Calculated properties

Calculations on ordered Zn0.4Hg0.6Te (I-4m2, tetragonal) (cell parameters taken from Cd2Hg3Te5) with GGA-PBEsol yield a bulk modulus of 29 GPa. Calculations on La2RhIn4Pb2 (I4/mmm, tetragonal) with r²SCAN yield a bulk modulus of 64 GPa.